Computed values

1. orthorhombic Ru5Pt3 (space group Cmm2), Pt_Ru^{0} (next to 6 Pt and 6 Ru), supercell of 32 atoms, under ruthenium-rich conditions: TM (remark: doubtful: it includes the strain energy of another functional's geometry) defect formation energy 0.14 eV
2. Sr3In2P4 (space group Pnnm), (001) surface, 4.3 Å film: TASK ionization potential 3.69 eV
3. Sc3Se (space group Pnma), La substituting for Sc (14-fold site), 1 in 24: r2SCAN substitution energy 0.45 eV
4. Pt3S2Se2Te2 (space group C2/m), (110) surface, 11.0 Å film: r2SCAN density of states within about 0.2 eV of the Fermi level 0.409 states/eV per atom
5. Hf3TiS4Se4 (space group P-3m1): r2SCAN+D3(BJ) lattice constant a 3.641 Å, lattice constant c 24.03 Å
6. orthorhombic Ag2O3 (space group Fdd2), Sc_Ag, 1-in-12 replacement: PBEsol substitution energy -8.28 eV
7. tetragonal Ba8AgAs5 (space group I-4), Ge_As (site 1 of 2), 20% Ge substitution: PBEsol (remark: doubtful: differences from other cells or methods may come from unequal k-meshes, smearings or other settings) largest spin moment on one atom 0.454 μB
8. AgAlGeSe4 (space group I-4), Br substituting for Se, 1 in 20: MACE-MPA-0 (machine-learned potential) substitution energy -0.15 eV
9. monoclinic ordered In0.8Al0.2N (space group Cm), V_N^{0} (site 5 of 5), 30-atom simulation cell, with respect to the elemental phases: rev-vdW-DF2 (remark: doubtful: it includes the strain energy of another functional's geometry) defect formation energy 2.18 eV
10. MgLa3Al2 (space group P-3m1), (11-20) surface, 8.0 Å film: HSE06 theoretical band gap 0.00 eV
11. tetragonal FeCo2Ni2 (space group I4mm): r2SCAN density of states within about 0.4 eV of the Fermi level 0.850 states/eV per atom, spin polarisation near the Fermi level -66.55 %, largest spin moment on one atom 2.921 μB
12. tetragonal Ta4CoSi(100) (space group I422), film 12.2 angstroms in thickness: PBEsol density of states within about 0.2 eV of the Fermi level 0.886 states/eV per atom
13. orthorhombic Ti5C4O(001) (space group Immm), film 7.6 angstroms in thickness: PBEsol density of states within about 0.2 eV of the Fermi level 0.264 states/eV per atom
14. La2Cu2AlGa5 (space group Amm2): r2SCAN theoretical band gap 0.00 eV
15. Y2Ge3 (space group Immm), neutral Ge vacancy (9-fold site), 25-atom cell, Y-rich: r2SCAN (remark: doubtful: it includes the strain energy of another functional's geometry) defect formation energy -0.25 eV
16. hcp Au(11-20), film 4.3 angstroms in thickness: HSE03 theoretical band gap 0.00 eV [measured: bulk Au (phase not stated): band gap = 0 eV (a metal, no gap)]